Calculated properties

monoclinic B1 Mn1 O3 (C2/c), temperature: 300 by Boltzmann equation in PET-OMat, on a structure that the potential relaxed and DFT didn't (remark: without scattering by spins) -> average lattice thermal conductivity at 300 K from the Boltzmann transport equation with a machine-learned potential 12.25 W m⁻¹ K⁻¹, κL along the highest-κL direction (BTE, MLIP, 300 K) 16.12 W m⁻¹ K⁻¹, κL along the lowest-κ direction at 300 K (MLIP, BTE) 6.74 W m⁻¹ K⁻¹, lattice thermal conductivity anisotropy ratio κ_max/κ_min at 300 K (BTE, machine-learned potential) 2.39, κL,avg (300 K, isotopically pure, BTE, MLIP) 12.34 W m⁻¹ K⁻¹, κL along a at 300 K (MLIP, BTE) 9.91 W m⁻¹ K⁻¹